First-principles data

## GaN (gallium nitride), Mg–Sc complex (Mg_Ga–Sc_Ga), charge -1, atom: Mg with 4 N at 2.03 Å, part of the defect
PBEsol ΔSCF on r2SCAN geometries results
remark: such values missed their lab check, which had only other elements; the frozen core may make Mg's shifts 10 to 20% too large
Mg 2p core-level binding energy shift relative to substitutional Mg on the Ga site in charge state -1: 0.02 eV